DFT results

Q: What does r²SCAN+U give for Fe4B6O12S (Cm)?
A: The V/N is 10 Å³/atom.

Task: estimate the r²SCAN result for cubic HfPd3 intermetallic (Pm-3m, no. 221).
Answer: avg. Bader charge (Hf) 1.85 e and avg. Bader charge (Pd) -0.62 e